Crystal; Case; Theory; Remark; A_iso(¹⁷O) [MHz]; Smallest-magnitude ¹⁷O A-tensor principal component [MHz]; Principal ¹⁷O hyperfine coupling constant of intermediate magnitude [MHz]; Largest-magnitude principal value of the ¹⁷O hyperfine tensor [MHz]
am-InGaZnO4; "O atom (neighbours Ga at 1.83 Å (which has 3 O), Zn at 1.96 Å (4 O), In at 2.02 Å (5 O); 3.1 Å from the defect) at an O vacancy (charge +1; the missing O was bonded to 1 In, 1 Ga and 1 Zn; nearest metals Ga at 1.9 Å, Zn at 2.3 Å, In at 2.5 Å, Zn at 3.2 Å and In at 3.4 Å)"; r2SCAN; "not checked against measurements; a learned potential made the glass; it may ionize in a larger cell; this form is never the stable one in HSE06"; -58.2; -52.9; -53.0; -68.6